DFT results

carbon in R-3m, substitutional N atom (NC), doped at 1 in 32, biaxially strained by +0.5% in the (111) plane
functional: PBEsol
lattice parameter a: 2.528 Å
length of lattice vector c: 6.155 Å
mean dopant-site bond length (CN = 4): 1.592 Å
relative variation of the volume per atom: 0.057 %

Mo3ReS8 in Imm2
functional: PBE+D3(BJ)
E_form: -0.87 eV atom⁻¹

TiMnGa2(110) in Pmmm, t_film = 8.8 Å
functional: PBEsol
surface energy: 1.46 J/m2

Nb4AlC3 in P63/mmc, Al-site Zn (ZnAl), doped with 25% zinc
functional: r2SCAN
remark: doubtful: the average over energy may be far from the value at the Fermi level itself, and can even change the other way
N(E) within ~0.4 eV of EF: 0.277 states/eV per atom